Simulation summary

Compound & Symmetry & Case & Method & Remark & Result & experiment \\
\hline
orthorhombic ordered Ta0.5Nb0.5N & Amm2 & +0.5% uniaxial strain along [100] & r2SCAN & - & density of states within about 0.4 eV of the Fermi level 0.157 states/eV per atom; energy relative to the unstrained cell 0.467 meV/atom; uniaxial stress, positive in tension 3.087 GPa & - \\
monoclinic HfSnS2Se2 & P2/m & +1.5% biaxial strain in the (100) plane & PET-OMat-S+D3(BJ) (machine-learned potential) & - & volume 24.1 Å³/atom & - \\
orthorhombic PtPd2 & Fmmm & - & r2SCAN+SOC & doubtful & density of states within about 0.4 eV of the Fermi level 1.476 states/eV per atom & - \\
sinoite (disilicon dinitride oxide) & - & +3% biaxial strain in the (100) plane & PBE+D3 & - & hole mass (harmonic mean over directions) 2.346 m_e & - \\
monoclinic InGa2N3 & Cm & - & PBE+D3 & doubtful & hole mass (harmonic mean over directions) 0.257 m_e & - \\
rhombohedral MoAg & R-3m & - & PBE & - & density of states within about 0.2 eV of the Fermi level 0.787 states/eV per atom; energy relative to the Cmmm structure 6.55 meV/atom & - \\
monoclinic W7Re & C2/m & - & GFN1-xTB (tight binding) & - & bulk modulus 258 GPa & - \\
CoFe & Pm-3m & - & PBEsol & - & density of states within about 0.2 eV of the Fermi level 0.768 states/eV per atom; mean Fermi velocity 3.690 10⁵ m/s; spin polarisation near the Fermi level -59.72 %; largest spin moment on one atom 2.674 μB & ordered moment 3 μB (B2, for Fe, ordered alloy, approximate value, polarised neutron diffraction) \\
rhombohedral ordered Ga0.2Al0.8P0.8As0.2 & R3m & at 8 GPa & PBEsol & - & lowest optical phonon at the zone centre (negative if imaginary) 50.56 cm⁻¹; mean electronic relative permittivity 8.820; long-wavelength refractive index (mean over directions) 2.970; birefringence (extraordinary less ordinary index) -0.004 & - \\
tetragonal ordered Sn0.5Si0.5O2 & P-42_1m & - & r2SCANh & - & calculated smallest direct gap 3.382 eV & - \\
orthorhombic WMo2VS8 & Imm2 & -2.4% biaxial strain in the (010) plane & LDA & - & density of states within about 0.4 eV of the Fermi level 0.281 states/eV per atom; energy relative to the unstrained cell 18.43 meV/atom; mean in-plane stress, positive in tension -7.705 GPa & - \\
monoclinic Fe5Ni3 & C2 & -4.5% uniaxial strain along [010] & PBEsol & - & net magnetic moment 1.77 μB/atom & unstrained Fe0.625Ni0.375 (alloy): saturation moment per atom 1.914 μB (2 K, mean moment, mainly fcc) \\
monoclinic AgH4YO4 & P2/m & - & MACE-MPA-0+D3(BJ) (machine-learned potential) & - & lowest optical phonon at the zone centre (negative if imaginary) -96.28 cm⁻¹ & - \\
Au2AgSn & P-6m2 & - & PBE+D3(BJ) & - & formation energy 0.06 eV/atom & - \\
TiTaWSi6 & P2 & +1.5% uniaxial strain along [001] & r2SCAN & - & density of states within about 0.2 eV of the Fermi level 0.318 states/eV per atom; energy relative to the unstrained cell 3.385 meV/atom; uniaxial stress, positive in tension 5.233 GPa & - \\
tetragonal KLaSn2S6 & P4/mmm & - & PW91 & - & volume 26.3 Å³/atom & - \\
Sr4MgTi3O10 & I-4m2 & - & MACE-MPA-0 (machine-learned potential) & - & energy relative to the Cm structure 95.35 meV/atom & - \\
orthorhombic ZrSi2O & Cmmm & - & PBEsol & - & formation energy -0.87 eV/atom & - \\
cubic Ta3AlC & Pm-3m & - & PBEsol & - & density 12.56 g/cm³; mean distance to the nearest neighbour 2.303 Å; lattice constant a 4.253 Å; mean distance from the Ta site to its 2 nearest neighbours 2.127 Å & - \\
MgBeO2 & P3m1 & +0.5% uniaxial strain along [1-100] & SevenNet-0 (machine-learned potential) & - & volume 9.6 Å³/atom & - \\
SnSi3Ge4 & P3m1 & -0.5% biaxial strain in the (11-20) plane & PET-OMat-S (machine-learned potential) & - & volume 23.7 Å³/atom & - \\
trigonal ordered Sn0.125Ge0.625Si0.25 & P3m1 & -1.5% uniaxial strain along [0001] & r2SCAN & - & volume 23.2 Å³/atom & - \\
PdCoSi & P-62m & - & PBEsol & - & volume 12.2 Å³/atom & - \\
hexagonal MgS2 & P6_3/mmc & - & PBE & - & formation energy -0.84 eV/atom & - \\